First-principles data

* InAuAgBa$_2$ (space group Imm2, #44): LDA D(E) averaged from about 0.2 eV below to about 0.2 eV above E$_F$ 0.680 states/eV per atom
* SnPd$_3$ (space group Fm-3m, #225): PBEsol D(E) averaged from about 0.2 eV below to about 0.2 eV above E$_F$ 0.422 states/eV per atom, average electron speed at the Fermi level 8.278 10⁵ m/s
* Ni$_3$Pt$_2$Fe$_3$ (space group P-4m2, #115): PBEsol D(E) averaged from about 0.2 eV below to about 0.2 eV above E$_F$ 0.981 states/eV per atom, spin polarization around the Fermi energy -53.23 %, largest local magnetic moment (spin contribution) 2.796 μ_B
* Sr$_3$C (space group Cmme, #67): rev-vdW-DF2 D(E) averaged from about 0.2 eV below to about 0.2 eV above E$_F$ 1.006 states/eV per atom
* CoPt$_5$Mn$_2$ (space group P3m1, #156): PBEsol D(E) averaged from about 0.2 eV below to about 0.2 eV above E$_F$ 1.239 states/eV per atom, spin polarization around the Fermi energy 21.28 %, largest local magnetic moment (spin contribution) 3.529 μ_B
* B19 RhMo, biaxially strained by -1% in the (100) plane: r2SCAN D(E) averaged from about 0.2 eV below to about 0.2 eV above E$_F$ 0.743 states/eV per atom, average electron speed at the Fermi level 5.461 10⁵ m/s, energy relative to the unstrained structure 5.642 meV per atom, average in-plane stress (σ$_{xx}$ + σ$_{yy}$)/2 (tensile > 0) -5.885 GPa
* AlZnZr$_2$ (space group Pmmm, #47): HSE12 D(E) averaged from about 0.2 eV below to about 0.2 eV above E$_F$ 0.507 states/eV per atom, average electron speed at the Fermi level 3.927 10⁵ m/s
* Ag$_5$Zr (space group P4/mmm, #123): LDA D(E) averaged from about 0.2 eV below to about 0.2 eV above E$_F$ 0.429 states/eV per atom
* NiCo$_2$Mo$_3$Si$_3$ (space group P3m1, #156), -1% uniaxial deformation along [1-100]: HSE06 D(E) averaged from about 0.2 eV below to about 0.2 eV above E$_F$ 0.412 states/eV per atom, energy relative to the unstrained structure 0.270 meV per atom, axial stress under uniaxial loading (tensile positive) -0.866 GPa
* Co3Ni4 (space group I4/mmm), at 4 GPa: PBEsol D(E) averaged from about 0.2 eV below to about 0.2 eV above E$_F$ 1.067 states/eV per atom, spin polarization around the Fermi energy -71.34 %, largest local magnetic moment (spin contribution) 1.640 μ_B
* Al$_2$Ir$_3$Ta (space group P4/mmm, #123), pressurized to 5 GPa: r2SCAN D(E) averaged from about 0.2 eV below to about 0.2 eV above E$_F$ 0.249 states/eV per atom
* W2S3 (space group P21/m): WC D(E) averaged from about 0.2 eV below to about 0.2 eV above E$_F$ 0.365 states/eV per atom
* ε-TiO, biaxially strained by -1.5% in the (0001) plane: LDA (remark: doubtful: the average over energy may be far from the value at the Fermi level itself, and can even change the other way) D(E) averaged from about 0.2 eV below to about 0.2 eV above E$_F$ 0.180 states/eV per atom
* D022 VAl3 (space group I4/mmm), +2% biaxial strain in the (110) plane: HSEsol D(E) averaged from about 0.2 eV below to about 0.2 eV above E$_F$ 0.125 states/eV per atom
* L12 Co$_3$Ti, biaxially strained by -1.5% in the (110) plane: LDA D(E) averaged from about 0.2 eV below to about 0.2 eV above E$_F$ 1.328 states/eV per atom, average electron speed at the Fermi level 2.474 10⁵ m/s, largest local magnetic moment (spin contribution) 0.002 μ_B, energy relative to the unstrained structure 7.927 meV per atom, average in-plane stress (σ$_{xx}$ + σ$_{yy}$)/2 (tensile > 0) -8.126 GPa
* Al$_3$NiLuLa$_2$Ge$_2$ (space group Amm2, #38), +3% strain along [010], no Poisson relaxation: PBEsol D(E) averaged from about 0.2 eV below to about 0.2 eV above E$_F$ 0.496 states/eV per atom, energy relative to the unstrained structure 5.154 meV per atom, axial stress under uniaxial loading (tensile positive) 2.688 GPa
* SnSTe (space group P2/m, #10): r2SCAN+SOC D(E) averaged from about 0.2 eV below to about 0.2 eV above E$_F$ 0.138 states/eV per atom
* Ni$_4$Rh (space group I4/mmm, #139), biaxially strained by +2% in the (001) plane: rVV10 D(E) averaged from about 0.2 eV below to about 0.2 eV above E$_F$ 1.646 states/eV per atom, spin polarization around the Fermi energy -61.43 %, largest local magnetic moment (spin contribution) 0.763 μ_B, orbital contribution to the magnetic moment of the most magnetic element 0.064 μ_B, energy relative to the unstrained structure 6.513 meV per atom, average in-plane stress (σ$_{xx}$ + σ$_{yy}$)/2 (tensile > 0) 3.927 GPa
* Zn$_2$N (space group P4$_2$/mnm, #136), cell parameters taken from Co$_2$N: r2SCAN D(E) averaged from about 0.2 eV below to about 0.2 eV above E$_F$ 0.396 states/eV per atom
* ZrTi2PdSi4 (space group Pm), +1.6% biaxial strain in the (010) plane: r2SCAN D(E) averaged from about 0.2 eV below to about 0.2 eV above E$_F$ 0.424 states/eV per atom, energy relative to the unstrained structure 4.838 meV per atom, average in-plane stress (σ$_{xx}$ + σ$_{yy}$)/2 (tensile > 0) 3.172 GPa
* In$_2$PSb (space group P-4m2, #115), pressurized to 3 GPa: r2SCAN+SOC D(E) averaged from about 0.2 eV below to about 0.2 eV above E$_F$ 0.357 states/eV per atom, average electron speed at the Fermi level 10.44 10⁵ m/s
* Au5Zn3 (space group P4/mmm): HSE06 D(E) averaged from about 0.2 eV below to about 0.2 eV above E$_F$ 0.190 states/eV per atom
* Mo$_7$Ta (space group P4/mmm, #123), -2.4% strain along [110], no Poisson relaxation: LDA (remark: doubtful) D(E) averaged from about 0.2 eV below to about 0.2 eV above E$_F$ 0.514 states/eV per atom
* TaNb$_5$ (space group P-62m, #189), cell parameters taken from Hf$_5$Ta: HSE06 D(E) averaged from about 0.2 eV below to about 0.2 eV above E$_F$ 1.346 states/eV per atom
* VHfS$_4$ (space group C2/m, #12), cell parameters taken from HfSnS$_4$: LDA D(E) averaged from about 0.2 eV below to about 0.2 eV above E$_F$ 0.748 states/eV per atom, spin polarization around the Fermi energy 93.59 %, largest local magnetic moment (spin contribution) 1.077 μ_B
* Si3NbC2N2 (space group R3m): r2SCAN+D3(BJ)+SOC D(E) averaged from about 0.2 eV below to about 0.2 eV above E$_F$ 0.207 states/eV per atom
* Ta3WC4 (space group Pm-3m): TM D(E) averaged from about 0.2 eV below to about 0.2 eV above E$_F$ 0.344 states/eV per atom
* Zr4NbCN4 (space group R3m): r2SCAN+rVV10 (remark: doubtful: the k-mesh, or the interpolation on it, may be too coarse) D(E) averaged from about 0.2 eV below to about 0.2 eV above E$_F$ 0.315 states/eV per atom
* NbFePb$_2$O$_6$ (space group Fm-3m, #225), cell parameters taken from Pb$_2$AlNbO$_6$: MS2 D(E) averaged from about 0.2 eV below to about 0.2 eV above E$_F$ 0.390 states/eV per atom, spin polarization around the Fermi energy -100 %, largest local magnetic moment (spin contribution) 0.857 μ_B [expt.: unstrained PbFe0.5Nb0.5O3 (alloy, rhombohedral perovskite, R3): ordered moment 0.8 μB (polycrystal, for Fe, 77 K, neutron diffraction)]
* In$_2$AlGa$_3$Li$_2$ (space group Immm, #71): HSE06 D(E) averaged from about 0.2 eV below to about 0.2 eV above E$_F$ 0.310 states/eV per atom
* Al$_5$Cu$_2$Ag$_2$Co (space group Cm, #8): MGGAC D(E) averaged from about 0.2 eV below to about 0.2 eV above E$_F$ 0.281 states/eV per atom
* Ga$_2$In$_4$PtLa (space group P4/mmm, #123), (001) in-plane biaxial strain of +3%, no out-of-plane cell relaxation: r2SCAN D(E) averaged from about 0.2 eV below to about 0.2 eV above E$_F$ 0.315 states/eV per atom, energy relative to the unstrained structure 20.45 meV per atom, average in-plane stress (σ$_{xx}$ + σ$_{yy}$)/2 (tensile > 0) 4.454 GPa